Simulation summary

According to r2SCAN, an O atom (bonded to 1 In, 1 Ga and 3 Zn at 1.95 to 2.46 Å) in a-InGaZnO (In:Ga:Zn = 2:1:2) (defect-free, quenched sample 3) (remark: such values missed their lab check; a learned potential made the glass) has a C_Q (e²qQ/h) of ¹⁷O of 2.61 MHz and a quadrupolar asymmetry parameter η_Q of 0.82.
According to r2SCAN with semicore states, an O atom (bonded to 1 In and 2 Ga at 1.82 to 2.14 Å) in amorphous InGaZnO4 of low density (5.24 g/cm³) (defect-free, quenched sample 1) (remark: such values missed their lab check; a learned potential made the glass) has a C_Q (e²qQ/h) of ¹⁷O of 5.13 MHz.
At the LAK on r2SCAN geometries level, an O atom (bonded to 1 In, 1 Ga and 2 Zn; 2.90 Å from the defect) at an O vacancy holding two H (charge 0; as two H on metals; the missing O was bonded to 4 In; nearest metals In at 2.1 Å, In at 2.2 Å, In at 2.6 Å, In at 2.6 Å and In at 3.3 Å) in a-InGaZnO (In:Ga:Zn = 4:2:3) (remark: such values missed their lab check; a learned potential made the glass) shows a C_Q (e²qQ/h) of ¹⁷O of -1.91 MHz.
At the r2SCAN level, an O atom (bonded to 2 In, 1 Ga and 1 Zn; to 1 In, 1 Ga and 1 Zn without the defect; 2.68 Å from the defect) at an O vacancy holding two H (charge 0; as two H on metals; the missing O was bonded to 3 In; nearest metals In at 2.1 Å, In at 2.1 Å, In at 2.1 Å, Ga at 3.2 Å and Zn at 3.7 Å) in a-InGaZnO (In:Ga:Zn = 1:2:1) (remark: such values missed their lab check; a learned potential made the glass) shows a C_Q (e²qQ/h) of ¹⁷O of -1.37 MHz and a quadrupolar asymmetry parameter η_Q of 0.87.
According to r2SCAN, an O atom (bonded to 4 In; 3.29 Å from the defect) at an O vacancy (charge +2; the missing O was bonded to 3 In; nearest metals In at 2.2 Å, In at 2.3 Å, In at 2.3 Å, In at 3.6 Å and In at 3.6 Å) in indium gallium oxide (amorphous, 3 In per 1 Ga) (remark: such values missed their lab check; a learned potential made the glass) has a C_Q (e²qQ/h) of ¹⁷O of 2.42 MHz and a quadrupolar asymmetry parameter η_Q of 0.50.
At the r2SCAN level, an O atom (bonded to 3 In and 1 Zn; 3.88 Å from the defect) at interstitial H (charge +1; as a hydroxyl; nearest metals Ga at 2.4 Å, Zn at 2.6 Å, In at 2.6 Å, Ga at 3.1 Å and Ga at 3.5 Å) in a-InGaZnO (In:Ga:Zn = 1:1:4) (remark: such values missed their lab check; a learned potential made the glass) shows a C_Q (e²qQ/h) of ¹⁷O of 2.65 MHz and a quadrupolar asymmetry parameter η_Q of 0.79.
According to r2SCAN, an O atom (bonded to 2 In and 2 Zn at 1.95 to 2.32 Å) in indium zinc oxide (amorphous, 2 In per 1 Zn) (defect-free, quenched sample 1) (remark: such values missed their lab check; a learned potential made the glass; the sign means little, as η is near 1) has a C_Q (e²qQ/h) of ¹⁷O of 1.73 MHz and a quadrupolar asymmetry parameter η_Q of 0.95.
At the LAK on r2SCAN geometries level, an O atom (bonded to 3 In and 1 Ga; 3.10 Å from the defect) at an O vacancy holding two H (charge +2; as one H on metal and a hydroxyl; the missing O was bonded to 3 In; nearest metals In at 1.9 Å, In at 2.1 Å, In at 2.3 Å, In at 3.1 Å and Ga at 3.3 Å) in amorphous In-Ga-Zn oxide (In:Ga:Zn = 2:1:1) (remark: such values missed their lab check; a learned potential made the glass) shows a C_Q (e²qQ/h) of ¹⁷O of -1.42 MHz.
According to r2SCAN, an O atom (bonded to 3 In and 1 Zn at 1.94 to 2.25 Å) in a-InGaZnO (In:Ga:Zn = 5:1:6) (defect-free, quenched sample 3) (remark: such values missed their lab check; a learned potential made the glass; the sign means little, as η is near 1) has a C_Q (e²qQ/h) of ¹⁷O of -1.93 MHz and a quadrupolar asymmetry parameter η_Q of 0.94.
According to r2SCAN, an O atom (bonded to 3 Ga; 3.91 Å from the defect) at an O vacancy holding two H (charge 0; as two H on metals; the missing O was bonded to 3 Ga; nearest metals Ga at 1.6 Å, Ga at 2.2 Å, Ga at 3.1 Å, Zn at 3.2 Å and Ga at 3.3 Å) in gallium zinc oxide (amorphous, 2 Ga per 1 Zn) (remark: such values missed their lab check; a learned potential made the glass) has a C_Q (e²qQ/h) of ¹⁷O of 5.86 MHz and a quadrupolar asymmetry parameter η_Q of 0.24.
According to r2SCAN with semicore states, an O atom (bonded to 4 In at 2.11 to 2.39 Å) in a-InGaZnO (In:Ga:Zn = 10:1:1) (defect-free, quenched sample 1) (remark: such values missed their lab check; a learned potential made the glass) has a C_Q (e²qQ/h) of ¹⁷O of 3.28 MHz.
At the HSE06 on r2SCAN geometries level, an O atom (bonded to 1 In and 2 Ga at 1.82 to 2.17 Å) in a-InGaZnO (In:Ga:Zn = 3:1:2) (defect-free, quenched sample 5) (remark: such values missed their lab check; a learned potential made the glass) shows a C_Q (e²qQ/h) of ¹⁷O of 5.46 MHz.
At the LAK on r2SCAN geometries level, an O atom (bonded to 3 Ga at 1.84 to 1.88 Å) (the lower in coupling of 2 such) in amorphous Ga-Zn oxide (Ga:Zn = 5:1) (defect-free, quenched sample 1) (remark: such values missed their lab check; a learned potential made the glass) shows a C_Q (e²qQ/h) of ¹⁷O of 5.00 MHz.
According to HSE06 on r2SCAN geometries, an O atom (bonded to 4 Zn; to 1 In and 4 Zn without the defect; 2.71 Å from the defect) at interstitial H (charge -1; as H on metal; nearest metals Zn at 1.7 Å, Zn at 1.8 Å, In at 2.7 Å, Zn at 2.7 Å and Zn at 2.9 Å) in indium zinc oxide (amorphous, 1 In per 3 Zn) (remark: such values missed their lab check; a learned potential made the glass; usually not the lowest form at this charge) has a C_Q (e²qQ/h) of ¹⁷O of 3.86 MHz.
At the HSE06 on r2SCAN geometries level, an O atom (bonded to 4 Ga; 2.91 Å from the defect) at interstitial H (charge +1; as a hydroxyl; nearest metals Ga at 2.3 Å, Ga at 2.6 Å, Ga at 2.7 Å, Ga at 2.8 Å and Ga at 2.9 Å) in am-Ga2O3 (remark: such values missed their lab check; a learned potential made the glass; includes a lasting rearrangement of the glass) shows a C_Q (e²qQ/h) of ¹⁷O of 2.04 MHz.
At the HSE06 on r2SCAN geometries level, an O atom (bonded to 1 In and 3 Zn; 2.99 Å from the defect) at an O vacancy (charge 0; the missing O was bonded to 1 In, 1 Ga and 1 Zn; nearest metals Ga at 1.4 Å, Zn at 1.6 Å, In at 2.4 Å, Ga at 3.1 Å and In at 3.4 Å) in amorphous In-Ga-Zn oxide (In:Ga:Zn = 1:3:2) (remark: such values missed their lab check; a learned potential made the glass) shows a C_Q (e²qQ/h) of ¹⁷O of -2.07 MHz.
At the LAK on r2SCAN geometries level, an O atom (bonded to 1 In, 1 Ga and 2 Zn; 3.05 Å from the defect) at an O vacancy (charge 0; the missing O was bonded to 1 In, 1 Ga and 1 Zn; nearest metals Ga at 1.7 Å, In at 1.8 Å, Zn at 2.5 Å, Zn at 3.3 Å and Zn at 3.5 Å) in amorphous In-Ga-Zn oxide (In:Ga:Zn = 1:3:6) (remark: such values missed their lab check; a learned potential made the glass) shows a C_Q (e²qQ/h) of ¹⁷O of 4.63 MHz.
According to r2SCAN, an O atom (bonded to 2 Ga and 1 Zn at 1.84 to 1.95 Å) in a-InGaZnO (In:Ga:Zn = 1:1:2) (defect-free, quenched sample 5) (remark: such values missed their lab check; a learned potential made the glass) has a C_Q (e²qQ/h) of ¹⁷O of 5.14 MHz and a quadrupolar asymmetry parameter η_Q of 0.08.
At the LAK on r2SCAN geometries level, an O atom (bonded to 4 In; 2.64 Å from the defect) at interstitial H (charge -1; as H on metal; nearest metals In at 1.9 Å, In at 2.0 Å, In at 2.7 Å, In at 2.9 Å and In at 3.4 Å) in indium zinc oxide (amorphous, 5 In per 1 Zn) (remark: such values missed their lab check; a learned potential made the glass; usually not the lowest form at this charge; includes a lasting rearrangement of the glass) shows a C_Q (e²qQ/h) of ¹⁷O of -2.77 MHz.
At the LAK on r2SCAN geometries level, an O atom (bonded to 1 Ga and 3 Zn; 3.86 Å from the defect) at an O vacancy holding two H (charge +2; as one H on metal and a hydroxyl; the missing O was bonded to 2 Ga and 1 Zn; nearest metals Ga at 1.8 Å, Ga at 1.9 Å, Zn at 2.3 Å, Zn at 2.7 Å and Zn at 3.6 Å) in gallium zinc oxide (amorphous, 1 Ga per 2 Zn) (remark: such values missed their lab check; a learned potential made the glass) shows a C_Q (e²qQ/h) of ¹⁷O of 3.41 MHz.
At the HSE06 on r2SCAN geometries level, an O atom (bonded to 2 In and 1 Ga at 1.85 to 2.10 Å) in a-InGaZnO (In:Ga:Zn = 3:1:1) (defect-free, quenched sample 1) (remark: such values missed their lab check; a learned potential made the glass) shows a C_Q (e²qQ/h) of ¹⁷O of 4.78 MHz.
According to LAK on r2SCAN geometries, an O atom (bonded to 2 In and 1 Ga; 3.92 Å from the defect) at interstitial H (charge -1; as a hydroxyl; nearest metals Zn at 2.4 Å, Ga at 2.5 Å, In at 2.7 Å, In at 2.7 Å and In at 2.7 Å) in amorphous In-Ga-Zn oxide (In:Ga:Zn = 2:1:3) (remark: such values missed their lab check; a learned potential made the glass; metals trap two of the electrons, and in HSE06 such forms are almost never as stable as charge +1; includes a lasting rearrangement of the glass) has a C_Q (e²qQ/h) of ¹⁷O of 4.36 MHz.
According to r2SCAN, an O atom (bonded to 1 In, 1 Ga and 2 Zn; 3.65 Å from the defect) at an O vacancy (charge +2; the missing O was bonded to 2 In and 2 Zn; nearest metals In at 2.4 Å, Zn at 2.5 Å, Zn at 2.5 Å, In at 2.7 Å and Zn at 3.0 Å) in a-InGaZnO (In:Ga:Zn = 5:1:3) (remark: such values missed their lab check; a learned potential made the glass) has a C_Q (e²qQ/h) of ¹⁷O of -2.91 MHz and a quadrupolar asymmetry parameter η_Q of 0.33.
At the r2SCAN level, an O atom (bonded to 2 Ga and 1 Zn; 2.91 Å from the defect) at an O vacancy holding one H (charge -1; as H on metal; the missing O was bonded to 1 In and 2 Ga; nearest metals Ga at 1.7 Å, In at 1.8 Å, Ga at 2.3 Å, Ga at 3.2 Å and Ga at 3.3 Å) in a-InGaZnO (In:Ga:Zn = 1:4:1) (remark: such values missed their lab check; a learned potential made the glass; metals trap two of the electrons, and in HSE06 such forms are almost never as stable as charge +1; the sign means little, as η is near 1) shows a C_Q (e²qQ/h) of ¹⁷O of -4.96 MHz and a quadrupolar asymmetry parameter η_Q of 0.96.
According to HSE06 on r2SCAN geometries, an O atom (bonded to 3 In at 2.03 to 2.11 Å) in indium gallium oxide (amorphous, 1 In per 1 Ga) (defect-free, quenched sample 4) (remark: such values missed their lab check; a learned potential made the glass) has a C_Q (e²qQ/h) of ¹⁷O of 5.82 MHz.
According to LAK on r2SCAN geometries, an O atom (neighbours Zn at 1.93 Å (which has 4 O), Zn at 1.95 Å (3 O), Ga at 1.96 Å (4 O), Zn at 1.97 Å (4 O); 2.86 Å from the defect) at an O vacancy (charge +2; the missing O was bonded to 4 Zn; nearest metals Zn at 2.4 Å, Zn at 2.5 Å, Zn at 2.5 Å, Zn at 2.7 Å and Zn at 3.6 Å) in gallium zinc oxide (amorphous, 1 Ga per 5 Zn) (remark: such values missed their lab check; a learned potential made the glass) has a C_Q (e²qQ/h) of ¹⁷O of 2.32 MHz and a quadrupolar asymmetry parameter η_Q of 0.40.
According to r2SCAN with semicore states, an O atom (bonded to 2 Ga and 1 Zn at 1.83 to 2.05 Å) (the lower in coupling of 2 such) in amorphous Ga-Zn oxide (Ga:Zn = 1:1) (defect-free, quenched sample 1) (remark: such values missed their lab check; a learned potential made the glass) has a C_Q (e²qQ/h) of ¹⁷O of 4.93 MHz.
According to r2SCAN, an O atom (bonded to 4 In; 3.01 Å from the defect) at interstitial H (charge -1; as H on metal; nearest metals In at 1.8 Å, In at 2.0 Å, In at 3.1 Å, In at 3.4 Å and In at 3.4 Å) in amorphous In2O3 (remark: such values missed their lab check; a learned potential made the glass; usually not the lowest form at this charge; includes a lasting rearrangement of the glass) has a C_Q (e²qQ/h) of ¹⁷O of -2.09 MHz and a quadrupolar asymmetry parameter η_Q of 0.49.